Computed values

The (201) surface of orthorhombic Mg3ZnO4 (Cmmm, No. 65) (Mg3ZnO4-terminated, with Mg3ZnO4 beneath, from the bulk band edges) was studied in DFT (r2SCAN), where its electron affinity equals 1.11 eV.